DFT results

crystal, space group, case, functional, calculated VBM–CBM gap [eV], observed
ReK2H9, P-62m, r2SCAN-optimized structure, hybrid DFT (HSE06), 6.5, -
Ba3GeS5, Pnma, -, hybrid DFT (HSE06), 3.2, "band gap = 3.0 eV (orthorhombic, single crystal)"